First-principles data

Formula & Symmetry & System & Theory & Remark & Result \\
\hline
CaHfSe$_{3}$ & P6$_{3}$/mmc & - & r2SCAN+rVV10 & has imaginary modes; may be too low, without LO-TO splitting & high-frequency edge of the phonon DOS 257 1/cm \\
As$_{4}$CdGe$_{2}$Zn & I$\bar{4}$ & free holes & HSE06+SOC & - & thermopower at 900 K for a doping level of 1e+18 cm⁻³ 483 uV/K; thermopower at 900 K for a doping level of 1e+19 cm⁻³ 426 uV/K; thermopower at 900 K for a doping level of 1e+20 cm⁻³ 244 uV/K; thermopower at 900 K for a doping level of 1e+21 cm⁻³ 108 uV/K \\